Computed values

We ran DFT-LDA on an In dopant on a Ge site in tetragonal Ti2Ge (titanium germanide) (I4/mcm) (site fraction 1/8) (remark: doubtful: it includes the strain energy of another functional's geometry) and found that its energy of substitution is 2.29 eV.
We ran r²SCAN on a H dopant on a N site (site 6 of 6) in trigonal HfZr4NbN6 (hafnium zirconium niobium nitride) (P3m1) (site fraction 1/18) and found that its a is 3.216 angstrom, its lattice constant c is 15.70 angstrom, its average bond length at the dopant site (6 nearest neighbors) is 2.190 angstrom and its relative change in volume per atom is -0.218 %.